DFT results

When the (111) face of cubic Cs2KFeF6 [Fm-3m, no. 225] (terminated by half a plane of K, with Cs beneath) is calculated with r2SCAN+U, the outer atoms move out from slab middle (K) is -0.13 Å.